{"formula": "wurtzite Al0.67Sc0.33N(0001) capacitor with W-terminated WN(0001) electrodes under short-circuit boundary conditions", "case": "8-cation-layer monodomain film, minority cations ordered in zigzag chains, sharp interfaces, NiAs-structure WN electrodes strained to the film lattice", "xc": "PBEsol with a finer k-mesh on r²SCAN+rVV10 geometries", "remark": "the same calculation in r2SCAN+rVV10 missed its lab check; includes any change in the interface's bonding", "change in electron Schottky barrier height on polarization reversal (P away from minus toward the electrode) [eV]": -0.83}
{"formula": "TiO2 (anatase, 16 f.u.) with Ti partially replaced by 1 Ga and 1 P", "case": "lowest in energy of the arrangements tried, cell shape and volume relaxed, space group P1, parent anatase cell axes with a ≤ b", "xc": "r²SCAN+rVV10", "remark": "not checked against measurements; the cell is polar, so this may be a frozen ferroelectric's response; includes local shifts around the defects", "ionic dipole moment per unit volume from formal charges [μC/cm2]": 10.1}
{"formula": "an isolated pair of neutral Rb and Pb atoms", "case": "lowest electronic state found", "xc": "scalar-relativistic r²SCAN", "highest occupied molecular orbital (HOMO) energy at r = 0.8 Å [eV]": -3.02, "highest occupied molecular orbital (HOMO) energy at r = 0.9 Å [eV]": -2.98, "highest occupied molecular orbital (HOMO) energy at r = 1 Å [eV]": -3.03, "highest occupied molecular orbital (HOMO) energy at r = 1.1 Å [eV]": -3.07, "highest occupied molecular orbital (HOMO) energy at r = 1.2 Å [eV]": -3.06, "highest occupied molecular orbital (HOMO) energy at r = 1.3 Å [eV]": -3.02}
{"formula": "clean Cu(111) surface", "case": "reaction triazole → C2H2N3* + H* (by N-H scission; triazole = 1,2,4-triazole), 0.88 nm² of surface per supercell", "xc": "r²SCAN+rVV10", "Bader partial charge on the reacting N atom in the transition-state structure [e]": -0.80, "Bader partial charge on the reacting H atom in the transition-state structure [e]": 0.07}
{"formula": "wurtzite GaN", "sg": "P63mc", "case": "interstitial W, net spin 0 μB at charge +4 and 1 μB at charge +3, in a metastable form at charge +4", "xc": "HSE06 + one-dimensional multiphonon theory", "remark": "the repulsion is overstated; depends on where the coupling is taken; such values missed their lab check badly, and real capture can be far faster", "direct multiphonon hole capture cross-section at 300 K, charge state +3 [cm²]": 4.1e-22, "direct multiphonon hole capture cross-section at 150 K, charge state +3 [cm²]": 6.1e-24, "direct multiphonon hole capture cross-section at 450 K, charge state +3 [cm²]": 3e-21, "direct multiphonon hole capture coefficient at 300 K for the defect in charge state +3 [cm³/s]": 4.1e-15, "activation energy of the hole capture cross section near 300 K for charge state +3 [eV]": 0.14}
{"formula": "missing O atom near the interface of amorphous HfO2 with amorphous Al2O3", "case": "0.9 Å into the amorphous Al2O3 from interface 1, total charge +1, reaction: H in the O vacancy → the vacancy + H on a nearby anion", "xc": "r²SCAN + harmonic transition-state theory", "remark": "one path at one site in one model; only H's modes are counted; no tunnelling; not checked against measurements", "kH/kD for the forward reaction at 125 °C": 1.5, "kH/kD for the forward reaction at 400 °C": 1.5}
{"formula": "gas-phase reaction GeH2 → GeH + H", "xc": "a collision-limit estimate on ωB97M(2)//PBE0-D3(BJ)", "remark": "not checked against measurements", "upper limit of log10 k∞ (k∞ in s⁻¹) at 200 °C": -15.9, "upper limit of log10 k∞ (k∞ in s⁻¹) at 300 °C": -10.4, "upper limit of log10 k∞ (k∞ in s⁻¹) at 400 °C": -6.4}
{"formula": "charge-compensated Al/Ce co-doped polar orthorhombic Hf0.5Zr0.5O2 (Pca2_1) with Al on 6.25% and Ce on 3.12% of cation sites and vacancies on 1.56% of O sites", "case": "fully relaxed, single Zr15Hf14Al2CeO63 SQS", "xc": "HSE06", "remark": "not checked against measurements", "calculated band gap (counting any defect levels) [eV]": 3.68}
{"formula": "amorphous HfO2 with 6.7 OH per nm²", "case": "reaction HfCl4 → HfCl3* + Cl* at a full inhibitor layer of butylamine (bound by BuNH2 + OH* → C4H10N* + H2O; 4.2 per nm²), 1.19 nm² cell", "xc": "HSE06-D3(BJ)//r²SCAN+rVV10", "remark": "not checked against measurements; one patch of a glass that a learned potential made; other bonds change too", "ΔE_rxn (separated reactants → adsorbed products) [eV]": -2.33}
{"formula": "amorphous SiO2 with 4.1 OH per nm²", "case": "band of the Si-O stretch of O bonded to Hf and Si (mixed with the Si-O stretch of OH bonded to Si; motion of the slab's own bonds; one mode per cell) at the reacting site before the step O-H* + O-Hf(C5H5)(NMe2)2* → (O)2Hf(C5H5)(NMe2)* + HNMe2 (earlier: HfCp(NMe2)3 binds at O-H and loses NMe2 as HNMe2), 1.5 nm² cell", "xc": "r²SCAN+rVV10", "remark": "such values missed their lab check in r2SCAN+rVV10; one small patch, and a learned potential made the glass", "harmonic vibrational wavenumber ν̃ [cm-1]": 984, "harmonic wavenumber with deuterium substituted for hydrogen [cm-1]": 984}
{"formula": "RuO4 adsorbed on bare Ir(111)", "case": "coverage 0.98 per nm², reacted: split into RuO3 (on Ir) and O (on Ir), 1 Ru-O bond opened", "xc": "r²SCAN+rVV10", "remark": "this method missed its lab check; other products may be lower", "energy of reactive adsorption from the gas phase, negative for exothermic adsorption [eV]": -3.74}
{"formula": "B2H6 on amorphous InGaZnO4 with 6.9 OH/nm²", "case": "0.86 intact molecules per nm²", "xc": "rev-vdW-DF2//r²SCAN+rVV10", "remark": "not checked against measurements; one small patch, and a learned potential made the glass; the surface is metastable, as it has a lower form; at best metastable, as a reacted form is lower in r2SCAN+rVV10", "binding energy to the surface (negative if bound) [eV]": -0.39}
{"formula": "TaHI4_ads → TaI4_ads + H_ads on aluminum-terminated Al3Ta(110)", "xc": "rev-vdW-DF2", "remark": "this method puts whole depositions too far uphill", "reaction energy relative to isolated adsorbed species, without coadsorbate interactions [eV]": 0.18}
{"formula": "tBuCOOH adsorbed on bare RuO2(110)", "case": "coverage 0.85 per nm², reacted: split into C5H9O2 (on Ru) and H (on O), 1 O-H bond opened", "xc": "r²SCAN+rVV10", "remark": "this method missed its lab check; the slab's magnetism is unchecked; the slab's magnetism is probably much exaggerated; other products may be lower", "energy of reactive adsorption from the gas phase, negative for exothermic adsorption [eV]": -3.11}
{"formula": "gallium zinc oxide (amorphous, 1 Ga per 5 Zn)", "case": "Zn atom (bonded to 4 O; 2.49 Å from the defect) at an O vacancy holding two H (charge +2; as one H on metal and a hydroxyl; the missing O was bonded to 4 Zn; nearest metals Zn at 2.1 Å, Zn at 2.2 Å, Zn at 2.3 Å, Zn at 2.8 Å and Zn at 3.7 Å)", "xc": "r²SCAN", "remark": "such values missed their lab check; a learned potential made the glass", "⁶⁷Zn quadrupole coupling C_Q (eQV_zz/h) [MHz]": -15.4, "EFG asymmetry parameter η": 0.84}
{"formula": "c-Si", "case": "substitutional Pt (Pt_Si), defect conc. 1E20/cm³, charge 0", "xc": "r²SCAN + T-matrix and Boltzmann transport", "remark": "this method missed its lab check; rough, as its electronic state depends on the k-points; rough, as an atom is too loosely held to be harmonic", "avg. phonon-defect relaxation rate 1/τ_def (f = 1 THz) [ns⁻¹]": 120, "avg. phonon-defect relaxation rate 1/τ_def (f = 1.5 THz) [ns⁻¹]": 49, "avg. phonon-defect relaxation rate 1/τ_def (f = 2 THz) [ns⁻¹]": 120, "avg. phonon-defect relaxation rate 1/τ_def (f = 3 THz) [ns⁻¹]": 310, "avg. phonon-defect relaxation rate 1/τ_def (f = 4 THz) [ns⁻¹]": 140, "avg. phonon-defect relaxation rate 1/τ_def (f = 6 THz) [ns⁻¹]": 130}
{"formula": "hexafluoroacetylacetone (enol) adsorbed on bare Ru(0001)", "case": "0.99 intact molecules per nm²", "xc": "r²SCAN+rVV10", "remark": "this method missed its lab check", "binding energy to the surface (negative if bound) [eV]": -2.81}
{"formula": "SiHMe3 adsorbed on bare cubic TaN(100), distorted", "case": "0.65 intact molecules per nm²", "xc": "r²SCAN+rVV10", "remark": "the thin slab distorts; the surface is metastable, as it has a lower form; at best metastable, as a reacted form is lower in r2SCAN+rVV10", "shortest bond from adsorbate H to surface Ta [Å]": 2.00, "maximum change in Si–H bond length upon adsorption [Å]": 0.021}
{"formula": "[Bi(H2PO4)(OH)(H2O)4]⁺ in aqueous solution", "case": "pentagonal pyramidal, singlet, ligand bound by 1 phosphoryl O, protonated at phosphoryl O ×2; ligand, in any protonation state: phosphate", "xc": "ωB97M-V/SMD//B3LYP-D4 with 12 explicit outer waters", "summed IAO partial charge of the outer waters [e]": 0.32}
{"formula": "Mo overlayer of adatoms on Si-terminated Mo5Si3(110)", "case": "slab area 1.01 × 10⁻¹⁴ cm² per cell", "xc": "rev-vdW-DF2", "remark": "at best metastable in rev-vdW-DF2; lies above a mixture of thinner and denser layers in rev-vdW-DF2", "work function at a coverage of 15.9 per nm² [eV]": 4.61, "mean Bader partial charge summed over each adsorbate, at 15.9 adsorbates per square nanometer [e]": 0.04}
{"formula": "HfSiO4", "sg": "I41/amd, #141", "case": "Ti-on-Si substitution (Ti_Si)", "xc": "HSE06", "Ti–O nearest-neighbour bond length for charge +2 [Å]": 1.76, "Ti displacement from the ideal lattice site, charge state +2 [Å]": 1.01, "Ti–O nearest-neighbour bond length for charge 0 [Å]": 1.76, "Ti displacement from the ideal lattice site, charge state 0 [Å]": 0.00, "Ti–O nearest-neighbour bond length for charge -1 [Å]": 1.85, "Ti displacement from the ideal lattice site, charge state -1 [Å]": 0.00}
{"formula": "TiSi2", "sg": "Cmcm, #63", "case": "hop of a host Si atom into an adjacent Si vacancy, 2.51 Å hop between symmetry-equivalent Si sites (Wyckoff 4c, shortest bond Si–Si 2.51 Å), jump vector (0.5, 0, 0.5) in fractional coordinates", "xc": "PBEsol", "remark": "not checked against measurements", "migration barrier [eV]": 0.51}
{"formula": "polar orthorhombic (Pca21) ZrO2 with Pb on 3.12% of the cation sites and compensating vacancies on 1.56% of the O sites", "case": "stress-free, one quasi-random Zr31PbO63 cell, uniform polarization reversal with the polar and spacer layers swapping roles", "xc": "r²SCAN+rVV10", "cell volume per cation at the saddle point [Å^3]": 34.25, "calculated band gap (at the transition state) [eV]": 3.39}
{"formula": "amorphous In-Ga-Zn oxide (In:Ga:Zn = 2:1:3)", "case": "Zn atom (bonded to 5 O; 3.42 Å from the defect) at an O vacancy holding one H (charge -1; as H on metal; the missing O was bonded to 1 In, 1 Ga and 2 Zn; nearest metals In at 1.9 Å, Ga at 1.9 Å, Zn at 2.4 Å, Zn at 2.4 Å and Zn at 3.4 Å)", "xc": "HSE06 on r²SCAN geometries", "remark": "such values missed their lab check; a learned potential made the glass; it may ionize in a larger cell; metals trap two of the electrons, and in HSE06 such forms are almost never as stable as charge +1", "⁶⁷Zn quadrupole coupling C_Q (eQV_zz/h) [MHz]": -23.4}
{"formula": "gas-phase dissociation CF3CF=CHF⁺ → CF3CCHF + F⁺", "case": "parent molecule: (Z)-1,2,3,3,3-pentafluoropropene", "xc": "ωB97M-V//ωB97X-D3(BJ)", "remark": "not checked against measurements", "dissociation energy D_0 [eV]": 12.28}
{"formula": "rock salt GaN with Mg on 25% of the cation sites and Ta on 12.5% of the cation sites", "case": "stress-free, one quasi-random Ga30Mg12Ta6N48 cell", "xc": "r²SCAN+rVV10", "average effective coordination number of Ga": 5.7, "mean bond distance of Ga to its bonded neighbours [Å]": 2.110, "average effective coordination number of Ta": 5.7, "mean bond distance of Ta to its bonded neighbours [Å]": 2.083, "average effective coordination number of Mg": 5.9, "mean bond distance of Mg to its bonded neighbours [Å]": 2.189}
{"formula": "amorphous mixed oxide of indium, gallium and zinc in the atomic proportions 4:2:3", "case": "In atom (neighbours O at 2.12, 2.22, 2.23, 2.24 and 2.60 Å; H at 1.87 Å; nearest metal Zn at 3.36 Å; 1.87 Å from the defect) at interstitial H (charge -1; as H on metal; nearest metals In at 1.9 Å, In at 1.9 Å, Zn at 3.5 Å, Zn at 3.5 Å and In at 3.6 Å)", "xc": "HSE06 on r²SCAN geometries", "remark": "such values missed their lab check, which had only other elements; a learned potential made the glass; usually not the lowest form at this charge; includes a lasting rearrangement of the glass", "indium-115 quadrupolar coupling C_Q [MHz]": -180, "EFG asymmetry parameter η": 0.60}
{"formula": "bare TiN(100)", "case": "reaction RuO4 → RuO3* + O* at a full inhibitor layer of isopropanol (bound by iPrOH → C3H7O* + ½ H2; 5.0 per nm²), 1.78 nm² cell, gas at 10 Pa", "xc": "transition-state theory on optB88-vdW//r²SCAN+rVV10", "remark": "not checked against measurements; from a constrained structure, not a true saddle; its electronic state is in doubt; other bonds change too; with estimated vibrations", "Arrhenius activation energy Ea with the adsorbed state as initial state, T = 250 °C [eV]": 0.75, "log10 of the rate constant from the adsorbed state in s⁻¹ at 250 °C": 6.0, "log kb (base 10, backward reaction, s⁻¹) at 250 °C": 11.4, "log₁₀ of the forward reaction rate per surface site (s⁻¹) at 250 °C, back reaction ignored": 4.2}
{"formula": "dissociation of adsorbed CH3CH2I into adsorbed CH3CHI and H on Mo(110)", "xc": "optB88-vdW//rev-vdW-DF2", "remark": "the same calculation in rev-vdW-DF2 missed its lab check; the path may rise further; only an estimate, as no saddle converged; a reactant or product has no intact minimum; further bonds break past the saddle", "activation energy from the adsorbed reactant [eV]": 0.44, "apparent activation barrier, referenced to the gas-phase reactant [eV]": -0.97}
{"formula": "AlClF_ads → AlCl_ads + F_ads on aluminum-terminated Al3Ti(110)", "xc": "optB88-vdW//rev-vdW-DF2", "remark": "the same calculation in rev-vdW-DF2 missed its lab check", "activation energy from the adsorbed reactant [eV]": 0.58}
{"formula": "bixbyite In2O3", "sg": "Ia-3, #206", "case": "H–F complex (H_i–F_i), charge +1, spin 1/2, about C1 symmetry, nucleus: In with 6 O at 2.10 to 2.22 Å, 2.22 Å from the atom with the most spin", "xc": "HSE06", "remark": "the defect's images may have set the spin's place; the isotropic part lacks core polarization", "¹¹⁵In isotropic hyperfine constant [MHz]": -228, "¹¹⁵In anisotropic HF coupling A_aniso (A∥ = A_iso + 2A_aniso) [MHz]": 5.99}
{"formula": "reaction Rh(C2H4)2(acac)* → Rh(CH3C(O)CHC(CH2)O)(C2H4)2* + H* on Rh(111) precovered with 23.5 B per nm²", "case": "1.57 nm² cell, acac: acetylacetonate", "xc": "rev-vdW-DF2", "remark": "this method missed its lab check on clean surfaces' barriers; an adsorbed state may be short-lived; the layer has a lower arrangement that the search missed; the search may have missed a lower arrangement of the layer", "activation energy from the adsorbed reactant [eV]": 1.24}